Calculations on a Si atom (bonded to C and 3 Cl) of intact adsorbed SiMeCl3 on pristine ruthenium (0001) substrate (coverage 0.99 per nm²) with RPBE ΔSCF on r2SCAN+rVV10 geometries (remark: not checked against measurements; at best metastable, as a reacted form is lower) yield a core-level Si 2p3/2 binding-energy shift (relative to Si bonded to C and 3 Cl in gaseous SiMeCl3, after adding the adsorbate-free surface's work function) of -1.41 eV.
With HSE06 ΔSCF on r2SCAN+rVV10 geometries, we obtain for a Si atom (bonded to N and 3 C; Si-N 1.72 Å, Si-C 1.85 to 1.93 Å) of intact adsorbed SiMe3(NHSiMe3) on bare monoclinic-phase HfO2 (001) substrate (coverage 0.95 per nm²) (remark: not checked against measurements; the surface is metastable, as it has a lower form; at best metastable, as a reacted form is lower; a bond of the surface opens) a Si 2p3/2 binding energy shift referenced to Si bonded to N and 3 C in gaseous SiMe3(NHSiMe3) of 0.39 eV.
Calculations on a Si atom (in SiH3; bonded to 3 H, and to N of the surface) of the adsorbed product of the step SiH3(NiPr2) → SiH3* + NiPr2* on bare AlN(10-10) (coverage 1.08 per nm²) with HSE06 ΔSCF on r2SCAN+rVV10 geometries (remark: not checked against measurements; the product may have lower forms) yield a Si 2p3/2 core-level shift with respect to gaseous SiH3(NiPr2) (its Si bound to 3 H and N) of -0.07 eV.
With HSE06 ΔSCF on r2SCAN+rVV10 geometries, we obtain for a Si atom (in H2ISi; bonded to 2 H and I, and to F of the surface) of reacted SiH2I2 (split into FH2ISi (with F from the slab, with no bond to the surface) and I (on Zn)) on fluorinated wurtzite ZnO(10-10), with 11.9 F per nm² (coverage 0.75 per nm²) (remark: not checked against measurements; the surface is metastable, as it has a lower form; other products may be lower) a Si 2p3/2 binding energy shift with respect to Si bound to 2 H and 2 I atoms in gaseous SiH2I2 of 0.44 eV.
Calculations on a Si atom (bonded to H and 3 N) of intact adsorbed SiH(NMe2)3 on bare TiSi2 (001) substrate (C54 phase) (coverage 0.64 per nm²) with PBEsol ΔSCF on r2SCAN+rVV10 geometries (remark: not checked against measurements; the thin slab distorts; the surface is metastable, as it has a lower form; the hole is probably overscreened in this small cell) yield a core-level Si 2p3/2 binding-energy shift (relative to Si bonded to H and 3 N in gaseous SiH(NMe2)3, after adding the adsorbate-free surface's work function) of -0.42 eV.
Calculations on a Si atom (in C8H21N2Si; bonded to H and 2 N, and to N of the surface) of reacted SiH2(NEt2)2 (split into C8H21N2Si (on N and Si) and H (on Si)) on clean β-Si3N4(0001) surface (coverage 0.67 per nm²) with r2SCAN ΔSCF on r2SCAN+rVV10 geometries (remark: not checked against measurements; the surface is metastable, as it has a lower form; other products may be lower) yield a Si 2p3/2 chemical shift relative to Si bonded to 2 H and 2 N in gaseous bis(diethylamino)silane of 1.41 eV, an initial-state part of the Si 2p3/2 shift (relative to Si bonded to 2 H and 2 N in gaseous SiH2(NEt2)2) of 2.67 eV and a final-state (screening) part of the Si 2p3/2 shift (relative to Si bonded to 2 H and 2 N in gaseous SiH2(NEt2)2) of -1.26 eV.